Calculated properties

According to GGA-PBEsol, LiMg14Sn (Amm2) has a density of electronic states g(E) within roughly 0.4 eV on either side of the Fermi level of 0.404 states/eV per atom.